Computed values

crystal  symmetry  case  method  remark  result
Ba2AgAuBi2  P-6m2  1 + 1 superlattice  optB88-vdW  -  density of states N(E) averaged over approximately EF ± 0.4 eV 0.097 states/eV per atom
gallium telluride  -  nanosheet, 2L, θ = 180°, Te-over-hollow registry  PBE+D3(BJ)  -  length of lattice vector a 4.083 Å; average nearest-neighbor distance ⟨dNN⟩ 2.562 Å; thickness d from the bottommost to the topmost atom 13.22 Å; center-to-center interlayer distance 8.214 Å
trigonal WTaCN  No. 156  superlattice period 1 + 1  PET-OMat-S (machine-learned potential)  -  volume per atom 13.1 Å³ per atom
La2MnCoGe2  P-4m2  -  DFT (PBE)  doubtful  calculated Eg 0.00 eV